Simulation summary

With PBEsol on r2SCAN geometries, we obtain for ruthenium in an interstitial position in hexagonal NbSi₂ [P6₂22] (remark: not checked against measurements) a heat of solution of Ru from bulk ruthenium of 2.64 eV. Calculations on the reaction Ru(CH2CHCH2)2(cod)* → Ru(CH2CHCH2)(CH2CHCH)(cod)* + H* on Ru(0001) precovered with 7.5 CO per nm² (1.59 nm² cell, cod: 1,5-cyclooctadiene) with harmonic transition-state theory on r2SCAN+rVV10//rev-vdW-DF2 (remark: the same calculation in rev-vdW-DF2 missed its lab check on clean surfaces' barriers; may be too fast, as any rise to the separated fragments isn't counted) yield a 200 °C forward rate constant, log10(k/s⁻¹) of 7.7, a 300 °C forward rate constant, log10(k/s⁻¹) of 8.6 and a 400 °C forward rate constant, log10(k/s⁻¹) of 9.3. Calculations on the band of the symmetric Si-C stretch of CH3 bonded to Si (mixed with the symmetric Si-O stretch of O bonded to two Si; motion of the slab's own bonds; one mode per cell) at the reacting site after the step O-H* + SiMe3(OEt) → O-SiMe3* + EtOH on amorphous SiO₂ with a surface OH density of 4.1 nm⁻² (1.5 nm² cell) with PBEsol (remark: one small patch, and a learned potential made the glass; the product may have lower forms) yield a d_avg of the bonds involved in the stretching mode of 1.861 angstrom. With r2SCAN, we obtain for an O atom (bonded to 4 In at 2.11 to 2.33 Å) in In₂O₃ in the amorphous phase (defect-free, quenched sample 7) (remark: such values missed their lab check; a learned potential made the glass) a ¹⁷O quadrupole coupling C_Q (eQV_zz/h) of 2.34 MHz and an electric-field-gradient (EFG) asymmetry η of 0.68.